DFT results

Compound  System  Functional  Remark  ¹⁷O quadrupolar coupling constant C_Q [MHz]
amorphous form of InGaZnO4  O atom (bonded to 1 In, 1 Ga and 2 Zn; to 1 In, 1 Ga and 1 Zn without the defect; 2.37 Å from the defect) at an O vacancy holding one H (charge +1; as H on metal; the missing O was bonded to 1 Ga and 2 Zn; nearest metals Zn at 1.9 Å, Zn at 2.1 Å, Ga at 2.1 Å, Zn at 2.8 Å and In at 3.3 Å)  HSE06 on r2SCAN geometries  such values missed their lab check; a learned potential made the glass; includes a lasting rearrangement of the glass  -2.42